Computed values

We ran HSE06@PBE on the (010) surface of SrSnO2 (strontium tin oxide) (P21/m) (slab thickness = 6.6 Å) and found that its computed energy gap is 3.02 eV.
When the ordered NbAs0.5P0.5 (010) surface (Imm2) (slab thickness = 5.1 Å) is calculated with RPBE, the computed energy gap is 0.00 eV.
When ordered Zr0.25Hf0.75N (C2/m) is calculated with DFT-r2SCAN, the computed energy gap is 0.00 eV.
When Hf2TiS6 (hafnium titanium sulfide) (P-1) is calculated with rev-vdW-DF2, the computed energy gap is 0.40 eV.